## orthorhombic AlIn2N3 (Cmc2_1)
G₀W₀@r2SCAN (with r2SCAN's spin-orbit coupling added) results
theoretical smallest direct gap from G0W0 with spin-orbit coupling: 2.20 eV
theoretical minimum direct gap minus fundamental gap from G0W0 with spin-orbit coupling: 0.00 eV

## trigonal Cd3K2Te4 (P-3m1)
G₀W₀@r2SCAN (with r2SCAN's spin-orbit coupling added) results
theoretical smallest direct gap from G0W0 with spin-orbit coupling: 2.10 eV
theoretical minimum direct gap minus fundamental gap from G0W0 with spin-orbit coupling: 0.00 eV

## orthorhombic TiMgK2O4 (Pca2_1)
G₀W₀@r2SCAN results
theoretical smallest direct gap from G0W0 with spin-orbit coupling: 6.79 eV
theoretical minimum direct gap minus fundamental gap from G0W0 with spin-orbit coupling: 0.00 eV

## Ra3SiO5 (I4/mcm)
G₀W₀@r2SCAN (with r2SCAN's spin-orbit coupling added) results
theoretical smallest direct gap from G0W0 with spin-orbit coupling: 5.16 eV
theoretical minimum direct gap minus fundamental gap from G0W0 with spin-orbit coupling: 0.00 eV